First-principles data

| Formula | Case | Method | Remark | O 1s XPS binding energy shift (initial-state approximation) referenced to the mean of all O sites in the defect-free film [eV] | Initial-state contribution to the O 1s binding energy shift, referenced to the same atom with no defect present [eV] |
|---|---|---|---|---|---|
| low-density amorphous InGaZnO₄ (5.53 g/cm³) | O atom (bonded to 1 In, 1 Ga and 1 Zn; 2.65 Å from the defect) at interstitial H (charge -1; as a hydroxyl; nearest metals In at 2.5 Å, In at 2.7 Å, Ga at 2.9 Å, In at 3.0 Å and Ga at 3.0 Å) | r2SCAN meta-GGA | not checked against measurements; a learned potential made the glass; it may ionize in a larger cell; metals trap two of the electrons, and in HSE06 such forms are almost never as stable as charge +1; without the cell's charged background, about 0.2 eV higher per unit of positive charge; with the core hole its sign may differ | -0.19 | -0.16 |